First-principles data

crystal	symmetry	case	theory	result
chalcopyrite cadmium germanium arsenide	I-42d, no. 122	+1.5% biaxial strain in the (001) plane	MACE-MPA-0 (machine-learned potential)	energy relative to the unstrained cell 2.288 meV/atom; mean in-plane stress, positive in tension 0.924 GPa
NbTaN<sub>2</sub>	Ama2, no. 40	-0.8% biaxial strain in the (100) plane	DFT (PBE)	energy relative to the unstrained cell 3.490 meV/atom; mean in-plane stress, positive in tension -6.236 GPa
Li2GaAlO4	C2/m	-3% biaxial strain in the (010) plane	PET-OMAD-S+D3(BJ) (machine-learned potential)	energy relative to the unstrained cell 15.96 meV/atom; mean in-plane stress, positive in tension -11.00 GPa
Sn<sub>2</sub>CuAg<sub>5</sub>	Pm, no. 6	+1% biaxial strain in the (001) plane	PET-OMat-S (machine-learned potential)	energy relative to the unstrained cell 0.489 meV/atom; mean in-plane stress, positive in tension 0.310 GPa
NbTaLi<sub>2</sub>O<sub>6</sub>	R-3, no. 148	+1% uniaxial strain along [11-20]	DFT (PBEsol)	energy relative to the unstrained cell 0.611 meV/atom; uniaxial stress, positive in tension 2.187 GPa
KBiHf2O6	Amm2	+1.5% biaxial strain in the (001) plane	PET-OMAD-S (machine-learned potential)	energy relative to the unstrained cell 5.591 meV/atom; mean in-plane stress, positive in tension 4.219 GPa
PbWS2Se2	P2/m	-1.6% uniaxial strain along [001]	rev-vdW-DF2	energy relative to the unstrained cell 1.320 meV/atom; uniaxial stress, positive in tension -1.220 GPa
CoNiSi2	Pmn21	-1% biaxial strain in the (100) plane	GFN1-xTB (tight binding)	energy relative to the unstrained cell 1.576 meV/atom; mean in-plane stress, positive in tension -1.580 GPa